Calculated properties

* bare Cu(100), band of the symmetric N-C stretch of CH3 bonded to N (one mode per cell) at the reacting site after the step SiMe3(NMe2) → SiMe3* + NMe2*, 1.0 nm² cell: PBEsol (remark: the product may have lower forms) mean length of the stretching bonds 1.458 Å
* 3C-SiC, Ag_Si defect, 3C structure, Q = 0, electron spin 3/2, defect symmetry roughly Td (-43m): r²SCAN on HSE06 geometries net spin on all the Ag atoms 0.45 electrons, net spin on all the C atoms 2.38 electrons, net spin on all the Si atoms 0.17 electrons